First-principles data

When LiAsSe2 (Cm) is calculated with LDA, the E$_{f}$ is -0.58 eV/atom.

We ran WC on AlB$_{2}$N$_{3}$ (P3m1) (remark: doubtful: it includes the strain energy of another functional's geometry) and found that its E$_{f}$ is -0.69 eV/atom.

We ran r2SCAN on ordered SrHf$_{0.5}$Zr$_{0.5}$O$_{3}$ (I4/m) and found that its E$_{f}$ is -3.62 eV/atom.

We ran PBE+D3 on In$_{7}$AlN$_{7}$As (Pm) and found that its E$_{f}$ is -0.01 eV/atom.